compound & theory & remark & standard deviation across sites next to voids of the minimum single-hop activation energy for H2 → M–H + OH (q = 0) [eV] & std. dev. among sites neighboring voids of the lowest single-hop Ea for H2 migration (charge 0) [eV] \\
\hline
molecular H2 trapped interstitially in an amorphous In/Ga/Zn oxide, In:Ga:Zn = 3:1:1 & DFT-HSE06 & a learned potential made the glass; not checked against measurements & 0.19 & 0.56 \\